Computed values

crystal & space group & system & theory & typical nearest-neighbor distance d(Co–Co) [angstrom] & typical nearest-neighbor distance from Co to Al [angstrom] & typical nearest-neighbor distance d(Al–Al) [angstrom] \\
\hline
AlCo & Pm-3m & random vacancies on the Co sublattice, c = 6.1/100 per lattice site, or 12% relative to Co sites only & DFT-PBEsol & 2.78 & 2.42 & 2.75 \\